Calculated properties

Q: What does r2SCAN+rVV10 give for a Hf atom (in Cl2HHfO; bonded to O and 2 Cl, and to 3 O of the surface) of the adsorbed product of the step O-HfCl3* + H2O → O-HfCl2(OH)* + HCl (earlier: HfCl4 binds at O-H and loses Cl as HCl) on hydroxylated monoclinic HfO2(001) surface (7.6 bridging OH/nm²) (coverage = 0.95/nm2) (remark: the product may have lower forms)?
A: The Hf-O bond distance is 2.04 Å, the d_min(Hf–Cl) is 2.39 Å, the longest Hf–Cl bond length is 2.43 Å, the d_min(Hf_ads–O_surf) is 2.07 Å, the longest adsorbate–surface Hf–O bond is 2.14 Å and the Δz above the uppermost heavy atom of the adsorbate-free surface is 1.0 Å.

Task: estimate the r2SCAN result for wurtzite-type ZnO with cadmium substituted on 25% of the cation sites ((0001) epitaxial film, -3% biaxial strain, alloy modeled by one Zn36Cd12O48 SQS) (remark: the same calculation in HSE06 missed its lab check).
Answer: theoretical band gap (counting any defect levels) 0.75 eV

Q: What does HSE06 give for the B-vacancy pair (B_Ga–V_Ga) in cubic gallium(III) arsenide (charge 0, spin 3/2, about Cs symmetry, nucleus: As with 3 Ga at 2.46 Å, 3.89 Å from the atom with the most spin, mean of 2 alike) (remark: the ground state is unsure)?
A: The ⁷⁵As NQCC is 53.3 MHz, the η_EFG is 0.18, the net unpaired spin inside the atomic Voronoi polyhedron is 0.359 electrons, the spin-up minus spin-down s occupation in the atom's PAW sphere is 0.023 electrons, the p-orbital spin population in the atom's PAW sphere is 0.179 electrons and the d contribution to the site's PAW-sphere spin magnetisation is 0.001 electrons.

Q: What does r2SCAN+rVV10 give for oxygen vacancy near the a-Y2O3/a-SiO2 interface (0.7 Å into the amorphous Y2O3 from interface 1, total charge 0, reaction: the O vacancy + H2 → 2 H on its cations) (remark: one path at one site in one model; the H2 is bound to the site; the start is hardly a minimum; not checked against measurements)?
A: The forward barrier height is 0.03 eV and the ΔE = E_final − E_initial is -1.19 eV.

Task: estimate the r2SCAN-D4/SMD//B3LYP-D4 result for the reaction of the silicon oxynitride model cluster Si(OSiH3)2(NH2)-NHSiH3 with aqueous H2PO4⁻ to break the Si–N bond (3 additional explicit waters, etchant concentration 1 mol/L, associative mechanism, alternative to the lowest-energy path located) (remark: this method missed its lab check; ωB97M-V's Si-N barriers are far below those from measured etch rates).
Answer: largest free energy barrier at 25 °C measured from the reactants or any preceding minimum 40.1 kJ/mol

Q: What does binary-encounter-Bethe (BEB) theory on G0W0 levels//ωB97X-D3(BJ) give for gaseous Ru(CO) (name: carbonylruthenium) (remark: not checked against measurements)?
A: The electron-impact total ionization cross section (TICS) at 50 eV is 10.6 Å², the electron-impact total ionization cross section (TICS) at 70 eV is 11.1 Å², the electron-impact total ionization cross section (TICS) at 100 eV is 10.8 Å², the electron-impact total ionization cross section (TICS) at 200 eV is 8.78 Å², the electron-impact total ionization cross section (TICS) at 500 eV is 5.28 Å² and the electron-impact total ionization cross section (TICS) at 1000 eV is 3.24 Å².

Task: estimate the PBEsol on HSE06 geometries result for Cr incorporated on the Hf sublattice in HfZrO4 (HZO) (space group Pc, No. 7) (polar orthorhombic phase, Hf and Zr in alternate (001) planes, charge +1, spin 1/2, about C1 symmetry, nucleus: Cr with 6 O at 1.61 to 2.13 Å, part of the defect and with the most spin) (remark: transition-metal guests' couplings missed their lab check; may be spin-contaminated; the orbital term is left out, and may be large).
Answer: isotropic ⁵³Cr hyperfine coupling constant 25.9 MHz and anisotropic hyperfine constant b of ⁵³Cr (A∥ = a + 2b) 25.7 MHz

Task: estimate the HSE06 on r2SCAN geometries result for a Ga atom (bonded to 4 O; 3.70 Å from the defect) at an O vacancy with one H 2.4 Å away (charge -1; as H on metal; the missing O was bonded to 1 Ga and 2 Zn; the metals nearest to the vacant site are Ga at 1.4 Å, Zn at 1.6 Å, Zn at 1.7 Å, Ga at 3.3 Å and Ga at 3.4 Å) in Ga-Zn-O in the amorphous phase (Ga:Zn at. ratio 1:1) (remark: such values missed their lab check; a learned potential made the glass; metals trap two of the electrons).
Answer: C_Q (e²qQ/h) of ⁷¹Ga -11.4 MHz

Task: estimate the RPBE//rev-vdW-DF2 result for Ru(CH2CHCHCH2)(CO)3 on CH2CHCHCH2/Ru(0001) at a precoverage of 1.9 CH2CHCHCH2/nm² (periodic surface cell of 1.59 square nanometres) (remark: the same calculation in rev-vdW-DF2 missed its lab check on clean surfaces; a ligand is bound by another atom than usual).
Answer: adsorption energy ΔE_ads (exothermic negative) -1.02 eV and E_ads − E_ads(clean surface), positive if weaker 0.58 eV

Q: What does RPBE//rev-vdW-DF2 give for Si3H8* ⟶ SiH3SiH2* + SiH3* on Ni/Si-terminated NiSi(111) with a CO areal density of 8.6 per nm² (periodic surface cell of 1.16 square nanometres) (remark: the surface itself rearranges; the barrier may be too high, as the path starts above the reactants' lowest state; the layer rearranges into a higher form than its reference, and a lower one may exist; the reactant is unbound in this method, so this means little)?
A: The ETS − EIS, with the adsorbed reactant as initial state is 4.29 eV.

Task: estimate the r2SCAN result for Cl substituting for Cu at the (112)[1-10] symmetric tilt grain boundary in θ-CuAl2 (boundary loaded with 1.21 solute atoms per nm²) (remark: not checked against measurements; may include another fault beside the boundary; a lower structure may exist).
Answer: ΔE_seg, most stable site, referenced to the like site in bulk CuAl2 (negative for binding) -1.48 eV

Task: estimate the HSE06-D3(BJ)//r2SCAN+rVV10 with a ωB97M-V cluster correction result for the etch step (*C)3Si• + SF4(g) → (*C)3SiF + SF3(g) (the dangling bond taking F from SF4) on 4H-SiC(0001):H (1 H per top Si) (lateral cell size: 0.98 nm²) (remark: not checked against measurements; a structure isn't fully relaxed; on the hexagonally stacked one of this polytype's two terraces).
Answer: relative energy of the separated products (separated reactants = 0) -2.67 eV and desorption energy of the gas-phase product 0.26 eV

Task: estimate the DD-r2SCAN result for S on O's site next to interstitial O in α-quartz SiO2 (space group P3221) (in its lowest form at each charge) (remark: not checked against measurements).
Answer: relaxation volume of the defect with charge 0 40.7 Å^3, rate of change of formation energy with (001) in-plane biaxial tensile strain at charge 0 -143 meV/%, rate of change of the formation energy with uniaxial-stress tensile strain along [100], q = 0, lowest value over orientations -68 meV/% and highest slope of formation energy vs. tensile strain among defect orientations, uniaxial stress along [100], charge 0 -57 meV/%

Q: What does PBEsol on HSE06 geometries give for Au incorporated on the Ti sublattice in antiferrodistortive strontium titanium oxide (charge 0, spin 1/2, about C1 symmetry, nucleus: O with 1 Ti at 1.87 Å, 1 Au at 2.14 Å and 3 Sr at 2.54 to 2.89 Å, 2.14 Å from the atom with the most spin) (remark: this charge is never the stable one; some of the distortion may be the host's own)?
A: The a_iso(¹⁷O) is -96.0 MHz, the electron–nuclear dipolar coupling constant T for ¹⁷O (A∥ = A_iso + 2T) is -30.0 MHz, the ¹⁷O NQCC is -5.07 MHz and the net unpaired spin inside the atomic Voronoi polyhedron is 0.193 electrons.

Q: What does optB88-vdW//rev-vdW-DF2 give for Hf(HBr)(NH)Br3* → Hf(NH)Br3* + HBr* on Hf/N-terminated HfN(100) (remark: the same calculation in rev-vdW-DF2 missed its lab check; freeing the products takes more than this barrier; only an estimate, as no saddle converged; a reactant or product has no intact minimum)?
A: The ETS − EIS, with the adsorbed reactant as initial state is 0.27 eV.

Q: What does DD-PBE0 on r2SCAN geometries give for an extra Ti atom in amorphous HfAl2O5 (Fermi level at mid-gap) (remark: not checked against measurements; a learned potential made the glass)?
A: The energetically favoured charge state is 4 e.

Q: What does r2SCAN+rVV10 give for Mg on S's site in free-standing monolayer 2H-WS2 (remark: a lower bound, as the guest's own compounds aren't counted; not checked against measurements)?
A: The formation energy of the neutral defect (W-rich, Mg from hcp Mg) is 2.23 eV and the formation energy of the neutral defect (S-rich, Mg from hcp Mg) is 3.50 eV.

Q: What does HSE06 ΔSCF on r2SCAN geometries give for a vacancy of N next to interstitial H in wurtzite GaN (space group P63mc) (charge +2, atom: N with 4 Ga at 1.88 to 2.00 Å, 3.2 Å from the defect) (remark: such values missed their lab check; the H fills the vacancy)?
A: The ΔBE(N 1s) vs. defect-free bulk is 1.00 eV.

Task: estimate the rev-vdW-DF2 result for the I adatom on Al(CH3)-precovered, Al-terminated Al3Ti(110) (5.7 Al(CH3) per nm²) (periodic surface cell of 1.4 square nanometres) (remark: this method missed its lab check on clean surfaces; the layer has a lower arrangement that the search missed; the search may have missed a lower arrangement of the layer).
Answer: adsorption energy ΔE_ads (exothermic negative) -2.77 eV and E_ads − E_ads(clean surface), positive if weaker -0.06 eV

Q: What does PBEsol give for Ru substituting for Si at the (101) twin boundary in C54 TiSi2 (one solute atom per 0.80 nm², with a the shortest axis and c the longest) (remark: not checked against measurements)?
A: The Rice-Wang change in cleavage work per impurity atom (negative when embrittling), impurity left in place on cleavage is -0.67 eV.

Task: estimate the rev-vdW-DF2 result for the reaction Al(N(CH3)2)3* → Al(N(CH3)2)2* + N(CH3)2* on Al/Sc-terminated Al3Sc(111) precovered with 5.4 I per nm² (2.03 nm² cell).
Answer: Al-N separation at the saddle point for the dissociating bond 3.10 Å, TS imaginary mode frequency with a frozen slab (absolute value) 170 cm⁻¹, transition-state net Bader charge of the adsorbate -0.08 e and change in forward activation energy on including zero-point energy -0.10 eV

Q: What does r2SCAN with a full core hole give for an O atom (neighbours Ga at 1.79 Å (which has 4 O), Ga at 1.82 Å (5 O)) in a-Ga2O3 (quenched sample no. 6, free of defects, convolved with a 1 eV broadening function, energies calibrated on the observed peak of ZnO) (remark: such values missed their lab check; a learned potential made the glass)?
A: The rising-edge energy at 0.25 Mb in the O K-edge absorption spectrum is 531.83 eV, the O K-edge XAS centroid (528–548 eV) is 538.56 eV, the 1st peak energy in O K-XANES (of 2 peaks) is 536.4 eV and the hν at the 2nd of 2 O K-edge absorption maxima is 538.6 eV.

Task: estimate the r2SCAN on HSE06 geometries result for Cd on Si's site in zinc-blende SiGe (space group F-43m) (an ordered alloy, charge 0, spin 1, about C3v symmetry, nucleus: Ge with 3 Si at 2.37 Å and 1 Cd at 2.50 Å, 4.21 Å from the atom with the most spin) (remark: the ground state is unsure; probably depends on the cell's size; rough, as it's sensitive to the k-mesh; the isotropic part lacks core polarization).
Answer: isotropic ⁷³Ge hyperfine constant 2.71 MHz and b(⁷³Ge) (hyperfine tensor with A∥ = a + 2b) 0.35 MHz

Task: estimate the r2SCAN result for hexagonal ZnO (P63mc) with Ce substituting for 2.78% of the Zn atoms (1.2×10²¹ cm⁻³) (periodic array of neutral dopants, undoped r2SCAN lattice, site symmetry m, no SOC) (remark: the same calculation in HSE06 missed its lab check; another form is close in energy, and other methods may prefer it).
Answer: theoretical change in the gap between the host-like VBM and CBM on doping 0.046 eV

Q: What does r2SCAN give for a Zn atom (bonded to 4 O; 3.57 Å from the defect) at an O vacancy holding one H (charge +1; as H on metal; the missing O was bonded to 4 In and 1 Zn; nearest metals Zn at 2.1 Å, In at 2.3 Å, In at 2.3 Å, In at 2.5 Å and In at 2.7 Å) in In-Zn-O in the amorphous phase (In:Zn at. ratio 2:1) (remark: such values missed their lab check; a learned potential made the glass)?
A: The C_Q(⁶⁷Zn) is -25.7 MHz and the quadrupolar asymmetry is 0.69.

Task: estimate the r2SCAN result for an additional platinum atom in the amorphous TaC matrix (atom relaxed after insertion at the largest voids, unweighted mean over sites) (remark: a learned potential made the glass).
Answer: net Bader charge on Pt in the relaxed resting position -0.57 e, volume of the Bader basin of Pt at its resting site 18.5 Å^3, on-site magnetic moment of platinum in its relaxed configuration 0 Bohr magnetons and separation of the platinum atom from its closest neighbor in the relaxed state 2.14 Å

Task: estimate the r2SCAN+rVV10 result for the reaction Cl(g) → Cl(surface) on bare Rh(100) following chlorine adsorption, 7.0 × 10¹⁴ cm⁻² Cl added (in-plane supercell area: 1.15 nm2) (remark: this method missed its lab check; its electronic state is in doubt; r2SCAN+rVV10's magnetism here may be an artefact).
Answer: integral reaction energy at this coverage, averaged from zero coverage -3.78 eV

Task: estimate the HSE06 on r2SCAN geometries result for an O vacancy holding one H (charge 0; as H on metal; the missing O was bonded to 2 Ga and 1 Zn; nearest metals Ga at 1.8 Å, Ga at 1.9 Å, Zn at 2.1 Å, Zn at 3.5 Å and In at 3.7 Å) in non-crystalline In–Ga–Zn oxide with [In]:[Ga]:[Zn] = 1:4:1 (remark: not checked against measurements; a learned potential made the glass; it may ionize in a larger cell; this form is never the stable one in HSE06).
Answer: overall ESR hyperfine broadening from In, Ga and H nuclei (standard deviation σ) 124.3 mT, root-mean-square width of the entire electron spin resonance spectrum arising from indium, gallium and hydrogen hyperfine interactions (neglecting the nucleus that broadens it most) 50.7 mT and normalized participation ratio of the spin density (~170-atom cell) 0.029

Task: estimate the RPBE on r2SCAN geometries result for interstitial In in V2AlC (vanadium aluminum carbide) (space group P63/mmc, No. 194) (remark: not checked against measurements; it pushes an atom of Al off its site).
Answer: dissolution energy of In, referenced to bulk In 4.30 eV

Task: estimate the PBEsol on HSE06 geometries result for the F-vacancy pair (F_O–V_La) in hexagonal lanthanum(III) oxide (space group P-3m1, No. 164) (charge -3, spin 1/2, on the O site with 4 La at a mean 2.39 Å, about Cs symmetry, nucleus: La with 7 O at 2.31 to 2.72 Å, 3.96 Å from the atom with the most spin, mean of 2 alike) (remark: hardly checked against measurements for such a metal; the orbital term is left out, and may be large; the isotropic part lacks core polarization).
Answer: ¹³⁹La Fermi contact hyperfine coupling 17.6 MHz and axial component T of the ¹³⁹La A-tensor (A∥ = a_iso + 2T) 0.29 MHz

Task: estimate the HSE06 result for Mg on Al's site next to a vacancy of N in wurtzite AlN (space group P63mc) (charge +1, spin 1/2, about Cs symmetry, nucleus: Mg with 3 N at 1.99 to 2.01 Å, part of the defect, 3.33 Å from the atom with the most spin) (remark: the isotropic part lacks core polarization).
Answer: isotropic hyperfine constant a(²⁵Mg) -7.67 MHz and anisotropic ²⁵Mg hyperfine coupling constant b (A∥ = a + 2b) -1.87 MHz

Task: estimate the r2SCAN result for an O atom (bonded to 2 In and 2 Zn; 2.55 Å from the defect) at interstitial H (charge +1; as a hydroxyl; nearest metals Zn at 2.5 Å, In at 2.6 Å, In at 2.6 Å, In at 3.0 Å and Zn at 3.2 Å) in In-Zn-O in the amorphous phase (In:Zn at. ratio 5:1) (remark: such values missed their lab check; a learned potential made the glass; the sign means little, as η is near 1).
Answer: ¹⁷O NMR quadrupolar coupling parameter C_Q 1.84 MHz and quadrupolar asymmetry 0.99